[PBEsol on r2SCAN geometries] OsAl [Pm3̄m, cubic], Pt impurity, chemical-potential range limited by precipitation of the pure elements or by vacancies forming spontaneously, without other compounds as competing phases (remark: the same calculation in r2SCAN missed its lab check; this route is in doubt): Q (V_Os mechanism, equilibrium, Os-rich, from the most stable site) = 4.38 eV, Q (V_Al mechanism, equilibrium, Os-rich, from the most stable site) = 8.55 eV, Q (V_Os mechanism, equilibrium, Al-rich, from the most stable site) = 3.68 eV, Q (V_Al mechanism, equilibrium, Al-rich, from the most stable site) = 10.66 eV